Task: estimate the B2GP-PLYP-D3(BJ)//ωB97X-D3(BJ) result for the gas-phase dissociative ionization e⁻ + Fe(C2Me2)(CO)4 → Fe(C2Me2)(CO)3 + CO⁺ + 2 e⁻ (C2Me2: 2-butyne) (remark: not checked against measurements).
Answer: thermochemical threshold energy at 0 K 15.22 eV

Q: What does hybrid DFT (HSE06) give for a Pd dopant on a Ti site (Pd$_{\mathrm{Ti}}$) in rutile titanium dioxide (P4$_{2}$/mnm) (spin-polarized, total moment 2 μB at charge state +2 and 1 μB at charge state +1) (remark: the same atoms are lower as another defect; depends on the cell's size; such values missed their lab check)?
A: The effective phonon energy (charge +2, along the +2/+1 configuration coordinate) is 22 meV, the relaxation energy (charge +1, from the geometry of charge +2) is 1.03 eV, the Huang Rhys factor (charge +1, from the geometry of charge +2) is 37, the effective phonon energy (charge +1, along the +2/+1 configuration coordinate) is 23 meV and the emission width at 0 K (electron capture at charge +2) is 0.45 eV.

Task: estimate the r2SCAN+rVV10 result for the initially clean (1$\bar{1}$02) facet of α-phase Al$_{2}$O$_{3}$ with HBr adsorbed to a surface density of 1.6 × 10¹⁴ molecules/cm² (lateral cell area of 1.22 nm²).
Answer: mean Bader charge (added Br bonded to 1 Al) -0.78 e and mean Br-Al bond length (added Br bonded to 1 Al) 2.399 Å

Q: What does RPBE//rev-vdW-DF2 give for the reaction SiH2I2* → SiHI2* + H* on Si-terminated Mo3Si(110) precovered with 8.9 Cl per nm² (1.35 nm² cell) (remark: the barrier may be too high, as the path starts above the reactants' lowest state; the surface itself rearranges; the layer rearranges into a higher form than its reference, and a lower one may exist)?
A: The energy of the transition state relative to the gas-phase reactant is 4.08 eV.

Q: What does r2SCAN on r2SCAN+rVV10 geometries give for an O atom (in C3CoNO4; bonded to C; O-C 1.13 Å) of reacted Co(CO)3(NO) (split into C2CoNO3 (on Ir) and CO (on Ir and O)) on Ir(111)-(2×2)-O (θ = 1/4, fcc sites) (surface coverage 0.98 nm⁻²) (remark: other products may be lower)?
A: The Bader charge of O (ground state) is -1.09 e.

Task: estimate the DFT (r2SCAN) result for a Tc dopant on a Ti site (Tc$_{\mathrm{Ti}}$) in tetragonal strontium titanate (I4/mcm) (spin-polarized, total moment 3 μB at charge state 0 and 2 μB at charge state -1) (remark: one charge would lose its carrier to a band; depends on the cell's size; may include a distortion of the host itself; such energies were too low in their lab check).
Answer: vertical photoionization energy (electron release from charge -1) 0.30 eV and vertical emission energy if radiative (hole capture at charge -1) 2.01 eV

Task: estimate the LAK on r2SCAN geometries result for a Ga atom (bonded to 4 O; 3.74 Å from the defect) at an O vacancy with one H 2.5 Å away (charge -1; as H on metal; the missing O was bonded to 2 Ga and 2 Zn; the metals nearest to the vacant site are Zn at 1.6 Å, Ga at 2.1 Å, Ga at 2.2 Å, Zn at 2.4 Å and Ga at 3.6 Å) in non-crystalline Ga-Zn oxide of metal composition Ga:Zn = 2:1 (remark: such values missed their lab check; a learned potential made the glass; metals trap two of the electrons; the sign means little, as η is near 1).
Answer: quadrupole coupling C_Q of ⁷¹Ga 13.8 MHz

Q: What does DFT (r2SCAN) give for an O atom (bonded to 1 In and 2 Ga at 1.83 to 2.20 Å) in amorphous mixed oxide of indium, gallium and zinc in the atomic proportions 1:4:1 (melt-quench model no. 3, without defects) (remark: such values missed their lab check; a learned potential made the glass)?
A: The quadrupole coupling C_Q of ¹⁷O is 5.87 MHz and the field-gradient asymmetry η is 0.27.

Q: What does r2SCAN on r2SCAN+rVV10 geometries give for a surface Ru atom (bonded to O and 9 Ru, and to O of the adsorbate; 1.1 Å below the adsorbate-free surface's top heavy atom) beside intact adsorbed (3-aminopropyl)triethoxysilane on Ru(0001) surface with a 1/4 ML p(2×2) oxygen adlayer in hcp hollow sites (surface coverage 0.57 nm⁻²)?
A: The Bader charge of Ru (ground state) is 0.31 e and the Bader charge of Ru (with the core hole, counting its charge) is 0.00 e.

Task: estimate the transition-state theory on HSE06-D3(BJ)//r2SCAN+rVV10 result for the reaction N-AlH2(NMe3)* + NH3 → N-AlH(NH2)(NMe3)* + H2 (co-reactant's ligand exchange; following N-H* + AlH3(NMe3) → N-AlH2(NMe3)* + H2; the grafted Al is bonded to one N and two NH2 of the surface) on NH$_{2}$/H-terminated AlN(10$\bar{1}$0) (one NH$_{2}$ per surface Al, one H per surface N) (periodic cell with a 0.93 nm² cross section) (remark: r2SCAN+rVV10 missed its lab check on barriers).
Answer: log10 of the rate of crossing the barrier in s⁻¹ (from the gas at 1 Torr, per free site, 100 °C) -1.7, log10 of the rate of crossing the barrier in s⁻¹ (from the gas at 1 Torr, per free site, 200 °C) -1.0, log10 of the rate of crossing the barrier in s⁻¹ (from the gas at 1 Torr, per free site, 300 °C) -0.5, log10 of the rate of crossing the barrier in s⁻¹ (from the gas at 1 Torr, per free site, 400 °C) -0.1, log10 of the rate constant of crossing the barrier in s⁻¹ (from the adsorbed state, 100 °C) 2.9 and log10 of the rate constant of crossing the barrier in s⁻¹ (from the adsorbed state, 200 °C) 4.8

Q: What does rev-vdW-DF2 give for Rh(acac)3 adsorbed on Rh(211) precovered with 0.6 CH3 per nm² (1.78 nm² cell, acac: acetylacetonate)?
A: The net Bader charge on the adsorbate is -0.11 e, the work function change on adsorption is -1.24 eV and the highest harmonic wavenumber of the adsorbate is 3112 cm-1.

Task: estimate the ωB97M-V//ωB97X-D3(BJ) result for the gas-phase abstraction W((CH3)3CN)2(N(CH3)2)2 + H → W((CH3)3CN)2(CH3NCH2)(N(CH3)2) + H2 (remark: this method missed its lab check on transition metals' reaction enthalpies).
Answer: reaction enthalpy at 298 K -56.9 kJ/mol, Gibbs energy of reaction at 100 °C and 1 bar -69.9 kJ/mol, Gibbs energy of reaction at 200 °C and 1 bar -73.6 kJ/mol, Gibbs energy of reaction at 300 °C and 1 bar -77.4 kJ/mol and Gibbs energy of reaction at 400 °C and 1 bar -81.3 kJ/mol

Q: What does hybrid DFT (HSE06) give for Cr on Ge's site in diamond-cubic Ge (Fd-3m) (at the measured lattice, charge -1, spin 3/2, about C3v symmetry, nucleus: Ge with 4 Ge at 2.42 to 2.45 Å, 4.12 Å from the atom with the most spin, mean of 3 alike) (remark: may be spin-contaminated; sensitive to the k-mesh; rough, as it's sensitive to the k-mesh; the isotropic part lacks core polarization)?
A: The isotropic ⁷³Ge hyperfine coupling a is -6.93 MHz and the axial ⁷³Ge hyperfine coupling b (A∥ = a + 2b) is -0.19 MHz.

Q: What does RPBE//rev-vdW-DF2 give for the reaction Cu(C2H5)* + H* → Cu* + C2H6* on Al/Cu-terminated θ-CuAl2(101) (remark: this method puts whole depositions too far uphill)?
A: The reaction energy (each species adsorbed separately) is -0.76 eV.

Q: What does DFT (LDA) give for planar-constrained hexagonal h-AlN with 4.17% of the cations replaced by Be and 4.17% by Si (zero stress, one Al$_{44}$Be$_{2}$Si$_{2}$N$_{48}$ special quasirandom structure (SQS)) (remark: not checked against measurements)?
A: The energy relative to the wurtzite phase is 202.8 meV per formula unit.

Q: What does hybrid DFT (HSE06) give for a near-interface V_Ga-H defect in an Al$_{2}$SiO$_{5}$/GaN(0001) stack (Al$_{2}$SiO$_{5}$/GaN interface 1, gallium-polar (0001) orientation of the GaN, 3.5 Å into the GaN) (remark: one site in one model; the defect moves or rebonds away from this site; this method missed its lab check)?
A: The isotropic N-14 hyperfine coupling of the atom with the most spin (charge state +3) is 39.2 MHz.

Q: What does DFT (r2SCAN) give for a Pt dopant on a Ti site (Pt$_{\mathrm{Ti}}$) in tetragonal perovskite barium titanate (remark: the perfect host is probably unstable at 0 K; the spin is unsure)?
A: The local moment on the Pt atom (charge +3, in its PAW sphere) is 0.84 μB, the local moment on the Pt atom (charge +2, in its PAW sphere) is 0.65 μB, the local moment on the Pt atom (charge +1, in its PAW sphere) is 0.36 μB and the local moment on the Pt atom (charge -1, in its PAW sphere) is 0.61 μB.

Q: What does HISS + one-dimensional multiphonon theory with HSE06 coupling give for a N dopant on an O site (N$_{\mathrm{O}}$) in cubic cuprous oxide (Pn$\bar{3}$m) (spin-polarized, total moment 1 μB at charge state 0 and 0 μB at charge state -1) (remark: the carrier changes its orbital on the way; from an extrapolated curve; other routes probably dominate; such values missed their lab check badly, and real capture can be far faster)?
A: The direct multiphonon capture cross-section at 300 K (hole capture at charge -1) is 1.2e-22 cm².

Task: estimate the hybrid DFT (HSE06) result for the Ti_Hf substitutional defect in the Mo(110)/m-HfO$_{2}$(010)/Mo(110) heterostructure (2.6 Å from the terminating plane of the electrode at interface 1, local bonding 1 Mo + 5 O, density per area 9.4×10¹³ cm⁻²) (remark: one site in one model; a hybrid's energy for a metal is a doubtful reference; not checked against measurements).
Answer: formation energy at the electrode's Fermi level (against hcp Ti and hcp Hf) 0.82 eV

Q: What does DFT (r2SCAN) give for a C dopant on an O site (C$_{\mathrm{O}}$) in cassiterite (tin dioxide) (charge -1, C2v symmetry, atom: the defect's C, with 3 Sn as neighbours)?
A: The single-atom (Einstein) wavenumber (stiffest axis, with all other atoms held) is 877 cm-1, the single-atom (Einstein) wavenumber (middle axis, with all other atoms held) is 695 cm-1 and the single-atom (Einstein) wavenumber (softest axis, with all other atoms held) is 324 cm-1.

Task: estimate the LAK on r2SCAN geometries result for a Zn atom (bonded to 6 O; to 5 O without the defect; 2.76 Å from the defect) at interstitial H (charge -1; as a hydroxyl; nearest metals Zn at 2.4 Å, Zn at 2.5 Å, Zn at 2.7 Å, Zn at 2.8 Å and Zn at 2.8 Å) in non-crystalline In-Zn oxide of metal composition In:Zn = 1:5 (remark: such values missed their lab check; a learned potential made the glass; it may ionize in a larger cell; metals trap two of the electrons, and in HSE06 such forms are almost never as stable as charge +1).
Answer: quadrupole coupling C_Q of ⁶⁷Zn -7.0 MHz

Task: estimate the r2SCAN+rVV10 result for B1-phase AlN with Ca occupying 12.5% and Sn occupying 12.5% of cation sites (zero stress, one Al$_{36}$Ca$_{6}$Sn$_{6}$N$_{48}$ special quasirandom structure (SQS)).
Answer: effective coordination number of Al 5.5, mean bond length of Al 2.053 Å, effective coordination number of Sn 5.8, mean bond length of Sn 2.159 Å, effective coordination number of Ca 5.8 and mean bond length of Ca 2.274 Å

Q: What does HISS give for a single nitrogen vacancy near the interface of fully strained Al$_{0.5}$Ga$_{0.5}$N on (0001)-oriented GaN (3.5 Å into the Al0.5Ga0.5N from interface 1, the Ga face, (0001), of GaN against Al0.5Ga0.5N, at a site bonded to 2 Al + 2 Ga, Fermi level at the VBM of GaN, against N2 molecules) (remark: one site in one model; not checked against measurements)?
A: The formation energy (charge +3) is -0.45 eV, the formation energy (charge +2) is 0.71 eV, the formation energy (charge +1) is 1.71 eV, the formation energy (charge 0) is 5.54 eV and the formation energy (charge -1) is 9.67 eV.

Q: What does a mean-field microkinetic model on rev-vdW-DF2 (worse than guessing on published processes) give for thermal ALD of Mo5Si3 on Si-terminated Mo5Si3(110) using Mo(CO)6, SiH4 and H2 in sequence (doses: 10 Pa for 2 s then 100 Pa for 10 s then 100 Pa for 10 s, with 5 s purges) (remark: this model missed its lab check; growth from the precursor alone may be false; the model has no sink for the precursor's carbon, so any that stays limits growth; no growth of Mo5Si3; that may be false, as this functional puts deposition too far uphill)?
A: The net Mo growth per cycle (300 °C) is 0.048 atoms/nm², the net Si growth per cycle (300 °C) is 0.096 atoms/nm², the net Mo growth per cycle (400 °C) is 0.11 atoms/nm² and the net Si growth per cycle (400 °C) is 0.22 atoms/nm².

Q: What does HISS give for the O interstitial near the amorphous Al$_{2}$O$_{3}$/bixbyite In$_{2}$O$_{3}$(001) interface (0.0 Å into the amorphous Al2O3 from interface 2, bonded to 2 Al + 1 O at charge +2, bonded to 4 In at charge -2) (remark: one site in one model; not converged with the cell's size; the same calculation in HSE06 missed its lab check)?
A: The effective correlation energy U (charge +1) is -0.72 eV.

Q: What does rev-vdW-DF2 give for Zn-for-Ti substitution at one site 0.2 Å below the TiN(100) surface (remark: this method missed its lab check on pure metals; run without spin, though it may be magnetic)?
A: The substitution energy (Zn taken from solid Zn, Ti returned to solid Ti) is 3.67 eV and the segregation energy (from the like site 4.2 Å deep, negative if this site is favored) is -0.56 eV.

Task: estimate the r2SCAN + T-matrix and Boltzmann transport result for interstitial P in bixbyite In2O3 (Ia-3) (charge +5, no free-carrier scattering, 1e20 defects/cm³) (remark: this method missed its lab check on dopants that give free carriers; the defect's scattering is probably a little low; rough, as an atom is too loosely held to be harmonic).
Answer: mean phonon-defect scattering rate (0.5 THz) 2.0 ns⁻¹, mean phonon-defect scattering rate (1 THz) 90 ns⁻¹, mean phonon-defect scattering rate (1.5 THz) 230 ns⁻¹, mean phonon-defect scattering rate (2 THz) 230 ns⁻¹, mean phonon-defect scattering rate (3 THz) 240 ns⁻¹ and mean phonon-defect scattering rate (4 THz) 220 ns⁻¹

Q: What does r2SCAN+rVV10 give for the etch step (*Si)3Si(OH) + OH(g) → Si-O-Si, with the radical bridging the two atoms whose bond has parted (OH• breaking the Si-Si back bond) on Si(111):H with one H per top Si (lateral cell area of 1.15 nm²) (remark: not checked against measurements; its electronic state is in doubt)?
A: The reaction energy (from the separated reactants to the product) is -2.00 eV.

Q: What does DFT (r2SCAN) give for Li on Ga's site next to Sn on Ga's site in wurtzite GaN (P63mc) (charge -1, Cs symmetry, local vibrational mode: the 3rd highest of 9, mostly of atoms other than the defect's Li) (remark: may lie within the host's longitudinal optical band)?
A: The harmonic wavenumber is 755 cm-1.

Q: What does DFT (r2SCAN) give for trigonal silicon nitride (P31c) (α-Si$_{3}$N$_{4}$-type, uniaxial-stress tension in the [0001] direction, remaining stresses relaxed)?
A: The distance between the Si-N neighbours that the load stretches most (at 0% tensile strain) is 1.737 Å, the distance between the Si-N neighbours that the load stretches most (at 1% tensile strain) is 1.743 Å, the distance between the Si-N neighbours that the load stretches most (at 2.5% tensile strain) is 1.752 Å, the distance between the Si-N neighbours that the load stretches most (at 5% tensile strain) is 1.769 Å, the distance between the Si-N neighbours that the load stretches most (at 7.5% tensile strain) is 1.788 Å and the distance between the Si-N neighbours that the load stretches most (at 10% tensile strain) is 1.809 Å.

Q: What does LDA on r2SCAN+rVV10 geometries give for a free-standing (101) slab of tetragonal (P42/nmc) Hf$_{0.5}$Zr$_{0.5}$O$_{2}$ with 6 cation layers (hkl referred to a 3.6×3.6×5.2 Å cell, Hf/Zr alternating planes, clean surfaces, 1 Ba substituting Hf and 1 O vacancy per 45 Å², dopants in the topmost cation layer) (remark: not checked against measurements; the doped film is only metastable)?
A: The solution energy (taking up rock-salt BaO and giving off monoclinic HfO2) is -2.045 eV per Ba and the change on doping in the vacuum-level step (face near the dopants minus far face) is -1.22 eV.

Task: estimate the RPBE on rescaled r2SCAN geometries result for the Cl interstitial (Cl$_{\mathrm{i}}$) in cubic cobalt monosilicide (P2$_{1}$3) (lowest-energy site, Cl coordinated by 2 Co and 2 Si, host Si atoms relaxed off their lattice sites, Cl supplied by HCl releasing H$_{2}$) (remark: not checked against measurements; the small cell strains the interstitial, raising its energy).
Answer: solution energy (without zero-point energy) 9.31 eV and solution energy (with zero-point energy from r2SCAN) 9.34 eV